Calculated properties

Q: What does r2SCAN+U give for MgFeCrO4 (P4122) (at 300 K)?
A: The ω at 50% κph accumulation (100 nm grains) is 125 cm-1 and the ω at 90% κph accumulation (100 nm grains) is 267 cm-1.